Task: estimate the r2SCAN on HSE06 geometries result for the Ti–Be complex (Ti_Ga–Be_Ga) in beta-gallium(III) oxide (space group No. 12) (charge +1, spin 1/2, on the Ga site with 4 O at a mean 1.84 Å and the Ga site with 6 O at a mean 2.00 Å, about Cs symmetry, nucleus: Ga with 4 O at 1.82 to 1.86 Å, 3.24 Å from the atom with the most spin).
Answer: nuclear quadrupole coupling constant (NQCC) of gallium-69 -16.0 MHz and spin-up minus spin-down electron count in the atom's Voronoi cell -0.001 electrons

Task: estimate the r2SCAN molecular dynamics result for the recoil ejection of Mo from the surface of monolayer of MoS2, then modified (S replaced by O: 2.9 per nm²) (kick along the outward normal to the Mo atom, which has 4 Mo-S and 2 Mo-O bonds to the surface and lies 1.66 Å below the highest atom, 1.40 nm² cell at 0 K) (remark: not checked against measurements).
Answer: estimated outward kinetic energy of the ejected Mo atom after a recoil of 19.8 eV 0.36 eV, estimated outward kinetic energy of the ejected Mo atom after a recoil of 20.77 eV 1.82 eV, estimated outward kinetic energy of the ejected Mo atom after a recoil of 21.79 eV 3.08 eV and estimated outward kinetic energy of the ejected Mo atom after a recoil of 24.75 eV 5.07 eV

Task: estimate the HISS result for a substitutional Tc impurity in germanium (Ge) (net spin moment: 1 μB for charge 0, 0 μB for charge -1) (remark: such values missed their lab check).
Answer: classical (Franck-Condon) emission energy for radiative electron capture at charge 0 0.68 eV, E_opt (vertical), electron photoionization to the conduction band from charge -1 0.80 eV, vertical photoluminescence energy for hole capture at charge -1 0.27 eV and Franck-Condon photoionization energy for hole release from charge 0 0.39 eV

Q: What does PBE0-D3(BJ) on r2SCAN+rVV10 geometries give for the reaction Si-O + HCl → Si-Cl + H-O of one molecule with one Si-O bond in amorphous HfSiO4 network (reaction at Si in 4-fold O coordination, cleaving a representative 1.65 Å bond to O that is linked to 1 Si and 2 Hf at 95° and 127° to the cleaved bond) (remark: a learned potential made the glass)?
A: The calculated HOMO–LUMO gap at Γ of the initial molecule-free cell is 6.71 eV.

Q: What does PBEsol on r2SCAN geometries give for solute Mo atoms in cubic rhodium aluminide (RhAl) (space group No. 221) (element-rich limits at μi = μi(pure element) or where a vacancy formation energy reaches zero, other compounds neglected) (remark: the same calculation in r2SCAN missed its lab check)?
A: The Rh-rich equilibrium activation enthalpy of diffusion via V_Rh, with its most stable site as the zero of energy is 6.09 eV, the equilibrium Ea for Al-vacancy-assisted diffusion from the ground-state site, Rh-rich is 3.03 eV, the equilibrium Ea for Rh-vacancy-assisted diffusion from the ground-state site, Al-rich is 3.51 eV and the Al-rich equilibrium activation enthalpy of diffusion via V_Al, with its most stable site as the zero of energy is 8.19 eV.

Q: What does r2SCAN with HSE06 band edges give for a substitutional Pt impurity at the Ga site in monoclinic Al7GaN8 (space group No. 8) (atomically ordered alloy)?
A: The minimum stable charge q_min is -3 e.

Task: estimate the rev-vdW-DF2 result for HCOO/Ru(10-15) precovered with p-cymene at a density of 0.6 nm⁻² (1.69 nm² cell, cymene: p-cymene) (remark: the search may have missed a lower arrangement of the layer).
Answer: shortest O-Ru distance (adsorbate O, surface Ru) 2.08 angstrom, longest intra-adsorbate O-C bond length 1.27 angstrom and d_C–H of the adsorbed species 1.11 angstrom

Q: What does DFT-LDA give for perovskite BaTiO3 with 1 Ba replaced by Ca and 1 Ti by Zr in a supercell of 8 formula units (single quasirandom atomic arrangement, relaxed to σij = 0) (remark: not checked against measurements)?
A: The total energy relative to the perovskite end members (0.875 BaTiO3 + 0.125 CaZrO3) is 70.3 meV per formula unit.

Q: What does HSE give for an O atom (bonded to 2 Ga at 1.82 to 2.10 Å, 1 Zn at 2.01 Å and 1 In at 2.24 Å; 4.6 Å from the defect's centre; 4.6 Å into the amorphous InGa3Zn2O8 from the interface) at an O vacancy (charge +2; 6.5 Å into the amorphous InGa3Zn2O8 from the interface) in a stack of amorphous Al2O3 on amorphous InGa3Zn2O8 (remark: one small model of the interface; includes a wider rearrangement of the stack; atoms move off their sites)?
A: The ground-state intrinsic atomic orbital (IAO) charge on the oxygen atom is -0.93 e.

Q: What does HSE06 on r2SCAN geometries give for tetragonal magnesium fluoride (MgF2) (space group No. 136) (rutile-type lattice, shear plane (010), shear direction [001], with relaxation of all other stresses) (remark: on a coarse k-mesh that may miss the band edges)?
A: The band-gap energy at the highest point of the r2SCAN stress–strain curve is 8.47 eV.

Q: What does r2SCAN+rVV10 give for the reaction H* + H* → H2(g) (recombinative desorption) at two bonded surface atoms (In-H and P-H) on InP (110) surface, otherwise clean (A = 1.47 nm² per surface cell)?
A: The q_Bader of the reacting P atom at the TS is -0.78 e and the q_Bader of the reacting In atom at the TS is 0.96 e.

Task: estimate the r2SCAN+rVV10 result for the band of the symmetric Mo-O stretch of O bonded to Mo and W (one mode per cell) at the reacting site after the step MoO2Cl2 → MoO2Cl* + Cl* on bare (001) surface of monoclinic WO3 (in-plane cell area of 1.1 nm²) (remark: such values missed their lab check in r2SCAN+rVV10; the product may have lower forms).
Answer: harm. freq. 940 cm-1